DFT results

zirconium disilicide (Cmcm), H interstitial migration, (010) in-plane diffusion, highest-lying saddle configuration, hydrogen neighboured by 2 Si and 1 Zr by DFT (r2SCAN) -> minimum H-Si distance 1.65 Å, minimum H-Zr distance 1.93 Å, distance from H to the nearest ideal Si lattice site 1.52 Å, jump length of H 1.28 Å
H occupying an interstitial site at the (101) twin boundary of C54-structured TiSi2, 1.24 solute atoms per nm², with a the shortest axis and c the longest by DFT (r2SCAN) (remark: the solute's site lies off the boundary plane) -> minimum H-Si distance 1.79 Å, minimum H-Ti distance 1.84 Å, Bader charge on the hydrogen solute -0.67 e, grain boundary expansion relative to the clean boundary, measured along the boundary normal 0.02 Å